Simulation summary

Q: What does HSE06@PBE give for a 2D form of molybdomenite (PbSeO<sub>3</sub>) (3-layer)?
A: The calculated band-gap energy is 4.06 eV.
Measurements on bulk PbSeO3 (P21/m) find a band gap of 3.17 eV.